| formula | system | method | remark | mixing energy relative to isostructural GeSe and GeS sheets [meV per atom] |
|---|---|---|---|---|
| Ge4Se3S | sheet | WC | doubtful: it includes the strain energy of another functional's geometry | 5.821 |